DFT results

- freestanding HfO₂ membrane with (100) faces and 6 cation layers, derived from the polar oIII polymorph (Pca2_1), uncapped clean surfaces, c-axis polar: one-shot HSE06 on r²SCAN+rVV10 orbitals and geometries (remark: not checked against measurements; the k-mesh can miss a band edge) ionisation energy I (mean of top and bottom faces) 8.44 eV, mean of the top- and bottom-surface EAs 2.90 eV, calculated bandgap (counting any surface states) 5.5 eV
- freestanding ZrO₂ membrane with (111) faces and 10 cation layers, derived from the polar oIII polymorph (Pca2_1), uncapped clean surfaces, c-axis polar: one-shot HSE06 on r²SCAN+rVV10 orbitals and geometries (remark: not checked against measurements; the k-mesh can miss a band edge) ionization potential (IP) on the positive-polarization side 4.61 eV, ionization energy of the negative polar surface 7.91 eV, electron affinity of the positive polar surface 2.37 eV, electron affinity (negative polarization face) 5.67 eV, calculated bandgap (counting any surface states) 2.2 eV
- freestanding Hf₀.₅Zr₀.₅O₂ membrane with (101) faces and 4 cation layers, derived from the polar oIII polymorph (Pca2_1), polar axis: c, ordering: alternate Hf and Zr planes, cell area: 37 Å², adsorbed per face: 3 H₂O/cell, positive-to-negative face transfer: 1 H⁺/cell: HSE06 on r²SCAN+rVV10 geometries (remark: not checked against measurements; sensitive to the arrangement of H; the k-mesh can miss a band edge) ionization potential (IP) on the positive-polarization side 7.69 eV, ionization energy of the negative polar surface 6.45 eV, electron affinity of the positive polar surface 2.13 eV, electron affinity (negative polarization face) 0.89 eV, calculated bandgap (counting any surface states) 5.5 eV